According to DFT-PBEsol, Sc₃Ru₂PdIn₃(10-10) [P-62m, #189] (19.8 Å film) has a density of states within about 0.2 eV of the Fermi level of 0.723 states/eV per atom.